Simulation summary

| Crystal | Space group | Functional | Remark | Electronic density of states near the Fermi level (within about 0.2 eV) [states/eV per atom] |
|---|---|---|---|---|
| ordered Ga0.5In0.5BAs2 | P4/mmm | LAK | doubtful | 0.488 |